DFT results

H_i near the SiO2/GaN interface, both polar faces of GaN, 3.4 Å from interface 2 into the amorphous SiO2 layer, N-polar GaN(000-1) in contact with a-SiO2, +1 charge state bonded to 1 O, -1 charge state bonded to 1 Ga by r²SCAN (remark: one site in one model; one charge is only metastable; includes a wider rearrangement of the stack; the same calculation in HSE06 missed its lab check) -> transition level above valence band of GaN (+1/-1) 2.51 eV
Ga vacancy near the interface of Al2O3 on GaN(0001), GaN (0001) Ga-face against Al2O3, interface 1, 6.1 Å into GaN, site bonded to 4 N by HISS (remark: one site in one model; a metastable level in HSE06; the defect moves or rebonds away from this site; not converged with the cell's size; the same calculation in HSE06 missed its lab check) -> transition level above valence band of GaN (+3/0) 1.28 eV